orthorhombic BaCu2Se2(100)/orthorhombic LiC(011) interface by r2SCAN+rVV10 with HSE06 band edges -> VBO (BaCu2Se2 − LiC) 2.27 eV, CBO (BaCu2Se2 − LiC) -0.69 eV
P42/mnm FeF2(001) on R-3m MgAl2Se4(0001) by r2SCAN+rVV10 -> W_sep 0.45 J/m^2, shortest interfacial contact distance 2.63 Å, interfacial dipole 0.29 eV
AuCu3-type TmIn3(111) on orthorhombic InGaN2(010) [wurtzite (10-10)] by r2SCAN+rVV10 -> shortest interfacial contact distance 2.18 Å, interfacial dipole -0.11 eV
F-43m BeSe(110) on Cmcm CaPtO3(110) by r2SCAN+rVV10 -> W_sep 2.16 J/m^2, shortest interfacial contact distance 1.53 Å, interfacial dipole -0.01 eV
cubic FeRh(110) on trigonal MgBe2N2(10-11) by r2SCAN+rVV10 (remark: this method failed a lab check: work of separation) -> W_sep 1.39 J/m^2
InSb/Mg0.9375Hg0.0625Te grown on InSb(110) by HSE06+SOC -> VBO (InSb − Mg0.9375Hg0.0625Te) 1.355 eV, calculated bandgap of InSb 0.077 eV, calculated bandgap of Mg0.9375Hg0.0625Te 2.652 eV
tetragonal AgAlSe2(101)/rhombohedral NaRhO2(10-14) interface by r2SCAN+rVV10 with HSE06 band edges -> VBO (AgAlSe2 − NaRhO2) 0.14 eV, CBO (AgAlSe2 − NaRhO2) -0.80 eV
WB2 on H-terminated diamond(111) by r²SCAN -> interface energy E_int 0.51 J/m^2